Computed values

With DFT (PBE), we obtain for HfTiO4 in Pmn21 (at 20 GPa) a hole mass (harmonic mean over directions) of 3.526 m_e.
Experimentally, PbO2 (Pbcn) has a bulk modulus of 141 GPa (II). Calculations on alpha-lead dioxide with PET-OMat-S (machine-learned potential) yield a bulk modulus of 103 GPa.
Calculations on IrCu<sub>2</sub>Al<sub>3</sub> in Fmm2, no. 42 (pressurized to 1.5 GPa) with DFT (PBEsol) yield a calculated band gap of 0.00 eV.
With DFT (PBEsol), we obtain for a 2D form of thallium gallium telluride (TlGaTe<sub>2</sub>) a lowest optical phonon at the zone centre (negative if imaginary) of 32.58 cm⁻¹.
Calculations on CaPbPt<sub>3</sub>O<sub>8</sub> in R3m, no. 160 with revTPSS yield a calculated band gap of 0.51 eV.
With DFT (PBEsol), we obtain for Mg<sub>2</sub>PBr in P-6m2, no. 187 a volume of 24.2 Å³/atom.
Calculations on TiVCo<sub>2</sub>Si<sub>2</sub> in P2<sub>1</sub>/m, no. 11 (biaxial ε<sub>∥</sub> = +2%, (001) plane) with DFT (PBE) (remark: doubtful: the average over energy may be far from the value at the Fermi level itself, and can even change the other way) yield a density of states within about 0.4 eV of the Fermi level of 0.741 states/eV per atom.
Calculations on a 2D form of thallium(I) oxide (Tl<sub>2</sub>O) with r2SCAN meta-GGA yield an ionization energy of 5.01 eV.
Calculations on Mn<sub>5</sub>Co<sub>3</sub>Pt<sub>2</sub> in P4/mmm, no. 123 with rev-vdW-DF2 yield a net magnetic moment of 2.03 μB/atom.
When FeTe (P63/mmc) is measured, a = 3.8, c = 5.651 Å (NiAs type, 298 K). When FeTe (tetragonal, P4/nmm) is measured, the density is 6.8 g/cm³ (298 K). With DFT (PBE), we obtain for hexagonal iron telluride a density of 8.148 g/cm³, a mean distance to the nearest neighbour of 2.617 Å, a lattice constant a of 4.126 Å, a lattice constant c of 5.071 Å and a mean distance from the Fe site to its 8 nearest neighbours of 2.658 Å.
With DFT (PBEsol), we obtain for Zr<sub>2</sub>Rh<sub>4</sub>AlSb in R-3m, no. 166 (biaxial ε<sub>∥</sub> = -1%, (0001) plane) a volume of 16.1 Å³/atom.
With r2SCAN meta-GGA, we obtain for HfZr2NbN4 in Cmmm (remark: doubtful: it includes the strain energy of another functional's geometry) a formation energy of -1.79 eV/atom.
With HSEsol, we obtain for NbMoO5 in Amm2 (at 6 GPa) a largest spin moment on one atom of 0.366 μB.
Calculations on MnPdTi<sub>2</sub>O<sub>6</sub> in R3, no. 146 with DFT (PBEsol) yield a largest spin moment on one atom of 4.004 μB.
With PET-OMAD-S (machine-learned potential), we obtain for alpha-titanium (+2.25% axial strain along [0001] at fixed cross-section) (remark: without LO-TO splitting) a highest zone-center phonon frequency of 197 cm-1.
With vdW-DF-cx, we obtain for AgCu<sub>3</sub>O<sub>2</sub> in R-3m, no. 166 a lowest optical phonon at the zone centre (negative if imaginary) of 60.72 cm⁻¹.